| Crystal | Symmetry | System | Functional | Remark | Surface energy σ [J/m^2] |
|---|---|---|---|---|---|
| Ba6Y2Al4O15(100) | P2/c | - | r²SCAN | perhaps lowered by a distortion | 1.04 |
| B16SbAs8P7 | I-4 | (001) surface | r²SCAN | may be polar | 1.69 |
| As2Se6S(40-1) | C2/m | - | r2SCAN+D4 | - | 0.27 |
| CdAl2Se4 (cadmium aluminum selenide) | Fd-3m | (311) surface | r²SCAN | - | 0.46 |
| Rh2SnAs(210) | P21/c | - | r²SCAN | - | 1.26 |
| Zr4C3O(101) | C2/m | - | r²SCAN | - | 1.64 |
| Lu2UO6 | Immm | (013) surface | r²SCAN | - | 1.01 |
| MgIn2GeN4 | Pmn21 | (010) surface | r²SCAN | - | 1.59 |
| CdAs2 | Pna21 | (100) surface | r2SCAN+rVV10 | - | 0.47 |
| Hf2TiO6(110) | P42/mnm | - | r²SCAN | - | 0.94 |
| γ-MoNi3(100) | - | no spin | r2SCAN+rVV10 | - | 2.85 |
| Zr3Ge | P42/n | (510) surface | r²SCAN | - | 1.85 |
| ZrGeO4 (zirconium orthogermanate) | I41/a | (001) surface | r2SCAN+rVV10 | - | 1.39 |
| AgAl5O8(311) | F-43m | - | r2SCAN+rVV10 | may be polar | 1.19 |
| Fe2VSe3(10-1) | P21/m | - | r2SCAN+rVV10 | - | 0.17 |
| NaCaPt2Ge(110) | Cc | - | r²SCAN | - | 0.96 |